Simulation summary

compound, space group, theory, remark, electron effective mass [m_e]
MgBeSn2P2As2, P1, TASK, doubtful, 0.25
orthorhombic Mg7S3Te4, "Imm2, orthorhombic", BLYP, -, 0.23
orthorhombic In3GaP3Sb, "Pmm2, orthorhombic", r²SCAN+SOC, doubtful: the gap is so narrow that the bands may be inverted, 0.05
cubic Ca2ScNbO6, "Fm-3m, cubic", N12, -, 0.60
CsLi2SeCl, I4mm, PBEsol, -, 0.37
monoclinic Ba2BiNbO6, "C2/m, monoclinic", LDA, doubtful, 0.51
monoclinic CsGaSe2, "C2/c, monoclinic", r²SCAN+D3(BJ), doubtful, 0.69
orthorhombic SrPbHf2O6, "Imm2, orthorhombic", LDA, -, 0.48
rhombohedral Cu3VSe3Te, "R3m, rhombohedral", optB88-vdW, -, 1.58
rhombohedral Zn7S4Se3, "R3m, rhombohedral", r²SCAN+D4, -, 0.17
orthorhombic Cd2HgMgS4, "Pmm2, orthorhombic", r2SCAN, -, 0.17
NaBeP, P-6m2, PBEsol, -, 0.39